- rhombohedral Pd2AuSi4 in R-3m: PET-OMAD-S (machine-learned potential) energy of formation -0.28 eV per atom
- TiPt3S3Te3Se2 in Cm: r2SCAN+D3(BJ) energy of formation -0.61 eV per atom
- monoclinic TaNbCl6Br2 in C2: r2SCAN+D3(BJ) energy of formation -1.51 eV per atom
- Y2CuAgSe4 in Pm: PET-OMat-S (machine-learned potential) energy of formation -1.22 eV per atom
- monoclinic Ba2Mg2Au2Si3Ge in C2: r2SCAN energy of formation -0.52 eV per atom
- tetragonal ZnCd2HgTe4 in P-42m: PBEsol energy of formation -0.33 eV per atom
- tetragonal ZrMoO4 in I41/amd: HSE06 energy of formation -2.66 eV per atom
- monoclinic NaCoNi2O6 in C2/m: r2SCAN+rVV10 energy of formation -1.31 eV per atom
- rhombohedral HfTa2NbC4 in R3m: LDA (remark: doubtful: it includes the strain energy of another functional's geometry) energy of formation -0.82 eV per atom
- Cu3Au-type PuPd3: r2SCAN energy of formation 0.00 eV per atom
- monoclinic K2NbCl2Br4 in C2/m: PET-MAD-S 1.6 (machine-learned potential) energy of formation -1.69 eV per atom
- Ba2NiPtO6 in P3m1: optB88-vdW (remark: doubtful: it includes the strain energy of another functional's geometry) energy of formation -1.90 eV per atom
- orthorhombic Y4As2PSb in Cmmm: r2SCAN energy of formation -1.72 eV per atom
- trigonal Pt2NiTe6 in P-31m: BEEF-vdW energy of formation -0.29 eV per atom
- tetragonal MgGa2 in I4/mmm: PBEsol energy of formation -0.08 eV per atom [expt.: MgGa2 (phase not stated): formation enthalpy -27.72 kJ/mol (derived from measured fusion and liquid mixing enthalpies, fusion and mixing calorimetry)]
- rhombohedral Al2B2P3Sb in R3m: HSE06 (remark: doubtful: it includes the strain energy of another functional's geometry) energy of formation -0.23 eV per atom
- orthorhombic CaPdNiAl5 in Imm2: HSE06 (remark: doubtful: it includes the strain energy of another functional's geometry) energy of formation -0.61 eV per atom
- tetragonal Ga2SiS in I-42d: r2SCAN energy of formation -0.35 eV per atom
- rhombohedral Sr4PbO6 in R-3c: r2SCAN energy of formation -2.53 eV per atom
- hexagonal Ti4InBiN2 in P-6m2: r2SCAN energy of formation -1.06 eV per atom
- CsCuZnSe2 in Cmme: HSE06 energy of formation -0.88 eV per atom
- hexagonal Ti6CoSe2 in P-62m: PBEsol energy of formation -0.75 eV per atom
- D022 TaNi3 in I4/mmm: PBEsol energy of formation -0.39 eV per atom
- rhombohedral Hf2CS in R3m: OFR2 (remark: doubtful: it includes the strain energy of another functional's geometry) energy of formation -1.49 eV per atom
- Sr2NiH5 in I4mm: optB88-vdW (remark: doubtful: it includes the strain energy of another functional's geometry) energy of formation -0.61 eV per atom
- rhombohedral CoPt3Ni3 in R3m: PET-OMat-S (machine-learned potential) energy of formation -0.01 eV per atom
- tetragonal Y4TaN5 in I4: PET-OMat-S (machine-learned potential) energy of formation -1.64 eV per atom
- tetragonal Pt2CuZn in I4/mmm: r2SCAN+SOC (remark: doubtful: it includes the strain energy of another functional's geometry) energy of formation -0.39 eV per atom
- cubic HfFeIrGa in F-43m: PET-OMat-S (machine-learned potential) energy of formation -0.57 eV per atom
- SnAu2F8 in P-1: rVV10 energy of formation -1.64 eV per atom
- orthorhombic MnCu3O4 in Fmmm: HSE06 (remark: doubtful) energy of formation -0.89 eV per atom
- trigonal Pd2Cu7 in P-31m: BEEF-vdW (remark: doubtful: it includes the strain energy of another functional's geometry) energy of formation -0.03 eV per atom